Computed values

compound	symmetry	case	method	remark	solution energy relative to the elemental solute [eV]
hexagonal tungsten monocarbide	-	Cu as a dilute alloying solute	r2SCAN	it replaces W; with a chemical potential of -0.35 eV for the replaced atom	4.23
4H-barium ruthenium trioxide	P6_3/mmc	Co as a dilute alloying solute	r2SCAN	it replaces Ru; with a chemical potential of -1.73 eV for the replaced atom	-1.89
Fe2CoGe	F-43m	dilute S solute	r2SCAN	it replaces Ge; with a chemical potential of -0.03 eV for the replaced atom	1.01
C49 HfSi2	Cmcm	dilute Ga solute	r2SCAN	it replaces Si; with a chemical potential of 0.0 eV for the replaced atom	-0.18